Calculated properties

Within r2SCAN, Heusler InAg2Tb is found to have a density of electronic states at ε_F of 0.33 per eV per atom.
Within r2SCAN, Rb6Te2O9 (C2/c, No. 15) is found to have a computed lowest direct energy gap with spin–orbit effects of 1.57 eV.
Within r2SCAN, Ni12Pr2P7 (P-6, No. 174) is found to have a color coordinate L* of 73, a CIELAB red-green coordinate a* of 2, a CIELAB yellow-blue coordinate b* of 6 and a C* (CIELAB color) of 7.
Co2ScGe2 (I4/mmm, No. 139) was studied in r2SCAN, where its reflection dip wavelength λ_dip equals 560 nm and its reflectivity at the bottom of the spectral dip equals 40 %.
ZnRu6Si5 (Immm, No. 71) was studied in r2SCAN, where its ε_2 at 3 eV excluding the intraband (Drude) term equals 16 and its ε_2 at 5 eV excluding the intraband (Drude) term equals 8.2.
IrNi2ScB (P4/mmm, No. 123) was studied in r2SCAN, where its spectral reflectance R(λ) at 450 nm equals 47 %, its spectral reflectance R(λ) at 550 nm equals 51 %, its spectral reflectance R(λ) at 633 nm equals 53 % and its spectral reflectance R(λ) at 650 nm equals 52 %.
Within r2SCAN, MoEuO4F (P2_1/c, No. 14) is found to have a Mo–O nearest-neighbor distance of 1.73 Å and a Eu–F nearest-neighbor distance of 2.26 Å.
Co2Zr2Si (C2/c, No. 15) was studied in r2SCAN, where its bulk modulus equals 169 GPa.